First-principles data

Crystal  System  Method  Remark  Binding energy Eb of the germanium 3d5/2 level with respect to the vacuum level of the surface without adsorbates (calibrated to one measured line) [eV]  Ge 3d5/2 BE shift from the substrate signal [eV]
pristine p(2×2)-reconstructed Ge(100) with buckled dimers  surface Ge atom (bonded to 3 Ge, and to N of the adsorbate; 0.6 Å below the adsorbate-free surface's top heavy atom) beside intact adsorbed pyridine, coverage = 0.78/nm2  HSE06 ΔSCF on r2SCAN+rVV10 geometries  a 3p hole stands in for the 3d one  34.22  0.40